Cs2SO4 (Pnma) by r2SCAN shifted to the HSE06 gap → static refractive index n(0) 1.60, optical dielectric constant 2.56, index of refraction at 589 nm 1.61, zero-frequency electronic birefringence Δn(0) 0.001, optical birefringence at 589 nm 0.001, Abbe's number 73 [experimental value: refractive index = 1.56 (at 589 nm)]
KSeCN (#14) by r2SCAN+rVV10 shifted to the HSE06 gap → static refractive index n(0) 1.80, optical dielectric constant 3.26, index of refraction at 589 nm 1.85, zero-frequency electronic birefringence Δn(0) 0.315, optical birefringence at 589 nm 0.354, Abbe's number 23
Ba4PbZr3O12 (Im-3m) by r2SCAN shifted to the HSE06 gap → static refractive index n(0) 2.05, optical dielectric constant 4.21, index of refraction at 589 nm 2.10, Abbe's number 32, E_onset (direct absorption, α = 1/μm) 4.45 eV, calculated absorption onset relative to the band gap 0.62 eV
Rb₂CeAg₂S₄ (#12) by r2SCAN+rVV10 shifted to the HSE06 gap → static refractive index n(0) 2.39, optical dielectric constant 5.73, index of refraction at 589 nm 2.84, zero-frequency electronic birefringence Δn(0) 0.324, optical birefringence at 589 nm 0.808, E_onset (direct absorption, α = 1/μm) 1.70 eV
Sr₂ScF₇ (#14) by r2SCAN shifted to the HSE06 gap → static refractive index n(0) 1.51, optical dielectric constant 2.27, index of refraction at 589 nm 1.51, zero-frequency electronic birefringence Δn(0) 0.006, optical birefringence at 589 nm 0.007, Abbe's number 98
Cd5OS4 (I-4m2) by r2SCAN shifted to the HSE06 gap → static refractive index n(0) 2.32, optical dielectric constant 5.37, index of refraction at 589 nm 2.53, zero-frequency electronic birefringence Δn(0) 0.034, optical birefringence at 589 nm 0.085, E_onset (direct absorption, α = 1/μm) 1.76 eV
Ca₃Pm₂UN₆ (#12) by r2SCAN shifted to the HSE06 gap → static refractive index n(0) 2.57, optical dielectric constant 6.60, index of refraction at 589 nm 2.80, zero-frequency electronic birefringence Δn(0) 0.131, optical birefringence at 589 nm 0.180, E_onset (direct absorption, α = 1/μm) 2.59 eV
GdGeSbO₆ (#149) by r2SCAN shifted to the HSE06 gap → static refractive index n(0) 1.88, optical dielectric constant 3.53, index of refraction at 589 nm 1.90, zero-frequency electronic birefringence Δn(0) 0.033, optical birefringence at 589 nm 0.034, Abbe's number 50
K₂PdS₂ (#71) by r2SCAN shifted to the HSE06 gap → static refractive index n(0) 2.26, optical dielectric constant 5.12, index of refraction at 589 nm 2.45, zero-frequency electronic birefringence Δn(0) 0.655, optical birefringence at 589 nm 0.891, E_onset (direct absorption, α = 1/μm) 2.86 eV
RbFeS₂ (#15) by r2SCAN+rVV10 shifted to the HSE06 gap → static refractive index n(0) 2.22, optical dielectric constant 4.94, index of refraction at 589 nm 2.43, zero-frequency electronic birefringence Δn(0) 0.295, optical birefringence at 589 nm 0.401, E_onset (direct absorption, α = 1/μm) 2.68 eV
CaSn₂N₂ (#166) by r2SCAN+rVV10 shifted to the HSE06 gap → static refractive index n(0) 2.89, optical dielectric constant 8.34, index of refraction at 589 nm 3.38, zero-frequency electronic birefringence Δn(0) 0.380, optical birefringence at 589 nm 0.537, E_onset (direct absorption, α = 1/μm) 2.15 eV
Ba₄MgTa₁₀O₃₀ (#44) by r2SCAN shifted to the HSE06 gap → static refractive index n(0) 2.10, optical dielectric constant 4.41, index of refraction at 589 nm 2.16, zero-frequency electronic birefringence Δn(0) 0.046, optical birefringence at 589 nm 0.055, Abbe's number 28
TlPbNpBr₆ (#9) by r2SCAN+rVV10 shifted to the HSE06 gap → static refractive index n(0) 2.04, optical dielectric constant 4.16, index of refraction at 589 nm 2.10, zero-frequency electronic birefringence Δn(0) 0.106, optical birefringence at 589 nm 0.124, Abbe's number 23
RbScSnCl₆ (#149) by r2SCAN+rVV10 shifted to the HSE06 gap → static refractive index n(0) 1.81, optical dielectric constant 3.26, index of refraction at 589 nm 1.86, zero-frequency electronic birefringence Δn(0) 0.083, optical birefringence at 589 nm 0.105, Abbe's number 19
TmOI (#129) by r2SCAN+rVV10 shifted to the HSE06 gap → static refractive index n(0) 2.14, optical dielectric constant 4.57, index of refraction at 589 nm 2.20, zero-frequency electronic birefringence Δn(0) 0.129, optical birefringence at 589 nm 0.146, Abbe's number 27
CH5BN2S (Pnma) by r2SCAN+rVV10 shifted to the HSE06 gap → static refractive index n(0) 1.80, optical dielectric constant 3.26, index of refraction at 589 nm 1.85, zero-frequency electronic birefringence Δn(0) 0.310, optical birefringence at 589 nm 0.348, Abbe's number 26
Li₃HTe (#221) by r2SCAN shifted to the HSE06 gap → static refractive index n(0) 2.39, optical dielectric constant 5.69, index of refraction at 589 nm 2.53, Abbe's number 13, E_onset (direct absorption, α = 1/μm) 4.54 eV, calculated absorption onset relative to the band gap 0.92 eV
Cs4Rb3AgF8 (C2/m) by r2SCAN shifted to the HSE06 gap → static refractive index n(0) 1.52, optical dielectric constant 2.30, index of refraction at 589 nm 1.53, zero-frequency electronic birefringence Δn(0) 0.003, optical birefringence at 589 nm 0.003, Abbe's number 73
Tl₃PbMn₂Cl₉ (#164) by r2SCAN+U+rVV10 shifted to the HSE06 gap → static refractive index n(0) 1.97, optical dielectric constant 3.88, index of refraction at 589 nm 2.03, zero-frequency electronic birefringence Δn(0) 0.027, optical birefringence at 589 nm 0.030, Abbe's number 23
RbK2Pb2F7 (C2/m) by r2SCAN shifted to the HSE06 gap + SOC → static refractive index n(0) 1.60, optical dielectric constant 2.55, index of refraction at 589 nm 1.62, zero-frequency electronic birefringence Δn(0) 0.014, optical birefringence at 589 nm 0.017, Abbe's number 29
Cd₃Se₂S (#9) by r2SCAN+rVV10 shifted to the HSE06 gap → static refractive index n(0) 2.43, optical dielectric constant 5.89, index of refraction at 589 nm 2.65, zero-frequency electronic birefringence Δn(0) 0.001, optical birefringence at 589 nm 0.003, E_onset (direct absorption, α = 1/μm) 1.72 eV
Sr₂HoMoO₆ (#14) by r2SCAN+U shifted to the HSE06 gap → static refractive index n(0) 2.20, optical dielectric constant 4.83, index of refraction at 589 nm 1.72, zero-frequency electronic birefringence Δn(0) 0.043, optical birefringence at 589 nm 0.440, E_onset (direct absorption, α = 1/μm) 1.75 eV
Ni(VO)2(PO4)2·4H2O (I4/m) by r2SCAN+U shifted to the HSE06 gap → static refractive index n(0) 1.70, optical dielectric constant 2.89, index of refraction at 589 nm 1.72, zero-frequency electronic birefringence Δn(0) 0.158, optical birefringence at 589 nm 0.167, Abbe's number 46
Rb2Mg2InBr7 (I4/mmm) by r2SCAN+rVV10 shifted to the HSE06 gap → static refractive index n(0) 1.85, optical dielectric constant 3.44, index of refraction at 589 nm 1.90, zero-frequency electronic birefringence Δn(0) 0.003, optical birefringence at 589 nm 0.005, Abbe's number 24